Within DFT-PBE, a sheet of GeSe (+1.5% biaxial strain in its plane) is found to have an electron affinity of 3.71 eV.